Q: What does r²SCAN give for HfAsS (No. 71)?
A: The absorption of a small sphere in water (400 to 700 nm) is 8.7 μm²/μm³ and the absorption of a small sphere in water (700 to 1350 nm) is 5.8 μm²/μm³.

Q: What does r²SCAN give for SrLaAu (No. 63)?
A: The bulk modulus is 32 GPa.